Simulation summary

K2InBiO in P2_1/m by r2SCAN+rVV10 → mean electron effective mass 0.17 electron masses
RbKPt2O4 in Amm2 by r2SCAN → distance to the next valence band of its spin 0.05 eV